| Formula | Symmetry | Functional | Calculated bandgap energy [eV] |
|---|---|---|---|
| InGaPAs | I212121 | hybrid DFT (HSE06) | 1.1 |